Within DFT-PBE, Mo2FeB (Cmcm, orthorhombic) is found to have a max. atomic moment of 0.65 Bohr magnetons, a magnetisation μ_0M of 0.00 T, a magnitude of the spin polarisation of the Fermi-level density of states of 0.0 % and an energy advantage of parallel spin alignment over the best alternative arrangement of -3 meV per magnetic atom. CsO3 (P21/c, monoclinic) was studied in DFT-r2SCAN (remark: the magnetic order is undecided), where its max. atomic moment equals 0.29 Bohr magnetons, its magnetisation μ_0M equals 0.00 T and its energy advantage of parallel spin alignment over the best alternative arrangement equals 0.0 meV per magnetic atom. Ti4MnBeSi2 (I4/mcm, tetragonal) was studied in DFT-r2SCAN, where its max. atomic moment equals 2.53 Bohr magnetons, its magnetisation μ_0M equals 0.00 T, its magnitude of the spin polarisation of the Fermi-level density of states equals 0.0 % and its energy advantage of parallel spin alignment over the best alternative arrangement equals -7 meV per magnetic atom. MnAl2O5 (C2/c, monoclinic) was studied in r2SCAN+U (remark: the magnetic order is undecided), where its max. atomic moment equals 2.60 Bohr magnetons, its magnetisation μ_0M equals 0.49 T and its energy advantage of parallel spin alignment over the best alternative arrangement equals 0.0 meV per magnetic atom. Mn4FeSb4 (Imm2, orthorhombic) was studied in DFT-r2SCAN, where its max. atomic moment equals 3.87 Bohr magnetons, its magnetisation μ_0M equals 1.12 T, its magnitude of the spin polarisation of the Fermi-level density of states equals 20 % and its energy advantage of parallel spin alignment over the best alternative arrangement equals 15.7 meV per magnetic atom. Within DFT-PBE, LiMg2MnTe4 (I-42m, tetragonal) is found to have a max. atomic moment of 3.84 Bohr magnetons, a magnetisation μ_0M of 0.18 T, a magnitude of the spin polarisation of the Fermi-level density of states of 100 % and an energy advantage of parallel spin alignment over the best alternative arrangement of 37 meV per magnetic atom. Within r2SCAN+U, FeVWO7 (P-1, triclinic) is found to have a max. atomic moment of 4.00 Bohr magnetons, a magnetisation μ_0M of 0.00 T and an energy advantage of parallel spin alignment over the best alternative arrangement of -4.4 meV per magnetic atom. Within r2SCAN+rVV10, V2O2(OH)3 (Cm, monoclinic) is found to have a max. atomic moment of 1.18 Bohr magnetons, a magnetisation μ_0M of 0.00 T and an energy advantage of parallel spin alignment over the best alternative arrangement of -7 meV per magnetic atom. Within DFT-HSE06, BiTh2O2 (I4/mmm, tetragonal) is found to have a max. atomic moment of 0.11 Bohr magnetons and a magnetisation μ_0M of 0.11 T. Within r2SCAN+U, CaFeO2 (I41/amd, tetragonal) (remark: the magnetic order is undecided) is found to have a max. atomic moment of 3.40 Bohr magnetons, a magnetisation μ_0M of 0.97 T and an energy advantage of parallel spin alignment over the best alternative arrangement of 0.0 meV per magnetic atom. Within r2SCAN+U, K3Cr4O12 (R3, rhombohedral) is found to have a max. atomic moment of 2.39 Bohr magnetons, a magnetisation μ_0M of 0.00 T and an energy advantage of parallel spin alignment over the best alternative arrangement of -2 meV per magnetic atom. Within r2SCAN+U, ZnMn3O4 (P-1) is found to have a max. atomic moment of 4.02 Bohr magnetons, a magnetisation μ_0M of 0.00 T and an energy advantage of parallel spin alignment over the best alternative arrangement of -100 meV per magnetic atom.